First-principles data

We ran DFT (r2SCAN) on Al₅AsO₁₀ in No. 2 and found that its formation energy is -2.85 eV per atom.
When Pd4In3Sn in R3 is calculated with DFT (PBEsol), the formation energy is -0.55 eV per atom.